DFT results

With r²SCAN, we obtain for Hf2MoRu5B2 (P4/mbm) a reflectance (450 nm) of 56 %, a reflectance (550 nm) of 58 %, a reflectance (633 nm) of 59 % and a reflectance (650 nm) of 59 %.
With r²SCAN, we obtain for SrNiPdSn2 (#119) a reflectance (450 nm) of 46 %, a reflectance (550 nm) of 47 %, a reflectance (633 nm) of 41 % and a reflectance (650 nm) of 40 %.
With r²SCAN, we obtain for Ti6Ir5Cu (#71) a reflectance (450 nm) of 49 %, a reflectance (550 nm) of 48 %, a reflectance (633 nm) of 53 % and a reflectance (650 nm) of 54 %.
Calculations on V4CuAuC2 (#187) with r²SCAN yield a reflectance (450 nm) of 52 %, a reflectance (550 nm) of 58 %, a reflectance (633 nm) of 61 % and a reflectance (650 nm) of 61 %.